OsAl (space group Pm-3m), interstitial He, most stable site, He next to 2 Os and 4 Al / r2SCAN / lowest of the three local vibrational mode energies of He (host atoms fixed): 54 meV / He vibrational energy ħω (middle of three modes, frozen host lattice): 54 meV / ħω_max of the three He modes (fixed host): 78 meV
aluminum nitride, V_N–Ga_Al complex, charge -2, spin 1/2, about Cs symmetry, nucleus: Al with 3 N at 1.94 to 1.96 Å, 2.71 Å from the atom with the most spin, mean of 2 alike / HSE06 (remark: the isotropic part lacks core polarization) / ²⁷Al Fermi contact coupling A_iso: 338 MHz / ²⁷Al anisotropic hyperfine constant b (A∥ = a + 2b): 19.8 MHz
bare rutile SnO2(110), ordered monolayer of the sulfonic acid C18H38O3S (R-SO3H → RSO3* + H*, R = octadecyl, H* on a surface anion), 2.33 molecules/nm², 1 per cell / rev-vdW-DF2 (remark: this kind of calculation missed its lab check; sensitive to the slab's thickness; such tilts were far too large) / tilt angle of the tails relative to the surface normal: 65 degrees
a-SiO2 with 4.1 surface OH sites per nm², etch step (*O)2SiF2 + HCl(g) + NH3(g) → (*O)SiClF2 + *OH + NH3(g) (HCl breaking the Si-O back bond, with NH3 as the proton's relay; once the site has reacted with 1 HF), at the Si atom initially bonded to two F (1.57, 1.58 Å) and two O (1.60, 1.61 Å), 1.61 Å bond cleaved, 1.45 nm² surface cell / HSE06-D3(BJ)//r2SCAN+rVV10 (remark: not checked against measurements; a proton is already shared or passed in the adsorbed state; one patch of a glass that a learned potential made; one site of one small amorphous model; the surface is metastable, as it has a lower form) / energy of co-adsorption of both molecules prior to reaction (exothermic negative): -2.07 eV